Calculated properties

[hybrid DFT (HSE06)] K1 Na1 Sn1 Te5 (I4/mcm, no. 140): theoretical minimum direct energy gap = 1.06 eV
[r²SCAN+rVV10] I2 Tl1 (P-3m1, no. 164): density ρ = 6.56 g/cm3, E_coh per atom = 2.13 eV atom⁻¹, DOS at the Fermi level = 0.832 per eV per atom
[DFT (r2SCAN)] As1 Na1 Sr1 (P-62m, no. 189): net magnetic moment μ = 0.0 Bohr magnetons per atom
[DFT (r2SCAN)] Ba1 Ni3 Sb3 (Pm-3, no. 200): average volume per atom = 24 Å³/atom